DFT results

crystal, case, theory, remark, result
gaseous Pt(OH)(hfac), name: (hexafluoroacetylacetonato)(hydroxo)platinum, ωB97M-V//ωB97X-D3(BJ), -, energy change on structural relaxation of the cation after vertical ionization -0.50 eV; energy of the relaxed anion relative to the anion at the neutral geometry -0.57 eV
gaseous Se(tBu)2, name: bis(tert-butyl)selenium, ωB97M-V//ωB97X-D3(BJ), -, energy change on structural relaxation of the cation after vertical ionization -0.10 eV
gaseous BPhCl2, name: dichloro(phenyl)borane, ωB97M-V//ωB97X-D3(BJ), -, energy change on structural relaxation of the cation after vertical ionization -0.18 eV; energy of the relaxed anion relative to the anion at the neutral geometry -0.16 eV
gaseous Y(NH2)(OiPr)2, name: amidodiisopropoxoyttrium, ωB97M-V//ωB97X-D3(BJ), -, energy change on structural relaxation of the cation after vertical ionization -0.74 eV; energy of the relaxed anion relative to the anion at the neutral geometry -0.19 eV
gaseous RhCp(vtms), name: (cyclopentadienyl)(vinyltrimethylsilane)rhodium, ωB97M-V//ωB97X-D3(BJ), -, energy change on structural relaxation of the cation after vertical ionization -0.34 eV
gaseous S(NHMe)(NEtMe), name: (ethylmethylamido)(methylamido)sulfur, ωB97M-V//ωB97X-D3(BJ), -, energy change on structural relaxation of the cation after vertical ionization -1.13 eV
gaseous NbCl5(thf), name: pentachloro(tetrahydrofuran)niobium, ωB97M-V//ωB97X-D3(BJ), -, energy change on structural relaxation of the cation after vertical ionization -1.04 eV; energy of the relaxed anion relative to the anion at the neutral geometry -0.38 eV
gaseous SbH2(NHtBu), name: (tert-butylamido)dihydridoantimony, ωB97M-V//ωB97X-D3(BJ), the ion is at best metastable, energy change on structural relaxation of the cation after vertical ionization -0.67 eV
gaseous Ti(tBu)(OMe)3, name: (tert-butyl)trimethoxotitanium, ωB97M-V//ωB97X-D3(BJ), -, energy change on structural relaxation of the cation after vertical ionization -0.82 eV
gaseous Y(OH)(OiPr)2, name: hydroxodiisopropoxoyttrium, ωB97M-V//ωB97X-D3(BJ), -, energy change on structural relaxation of the cation after vertical ionization -0.74 eV; energy of the relaxed anion relative to the anion at the neutral geometry -0.19 eV
gaseous La(OH)(OiPr)2, name: hydroxodiisopropoxolanthanum, ωB97M-V//ωB97X-D3(BJ), -, energy change on structural relaxation of the cation after vertical ionization -0.87 eV; energy of the relaxed anion relative to the anion at the neutral geometry -0.04 eV